First-principles data

Formula; Space group; Case; Theory; Remark; Result
cubic diamond (C); -; Mg-B pair (Mg_C–B_C), charge +1, spin 1, about C3v symmetry, nucleus: B with 3 C at 1.53 Å and 1 Mg at 1.87 Å, part of the defect, 3.26 Å from the atom with the most spin; DD-PBE0 on HSE06 geometries; -; "a_iso(¹¹B) -5.54 MHz; A_dip(¹¹B) (A∥ = A_iso + 2A_dip) 0.16 MHz; ¹¹B nuclear quadrupole coupling eQV_zz/h 4.78 MHz; Voronoi spin population of the atom -0.002 electrons"
HfSiO4; I41/amd; B on Si's site next to F on O's site, charge -1, spin 1/2, about Cs symmetry, nucleus: B with 3 O at 1.44 to 1.46 Å, part of the defect and with the most spin; DD-PBE0 on HSE06 geometries; this charge is never the stable one; "a_iso(¹¹B) 181 MHz; A_dip(¹¹B) (A∥ = A_iso + 2A_dip) 27.5 MHz; Voronoi spin population of the atom 0.412 electrons"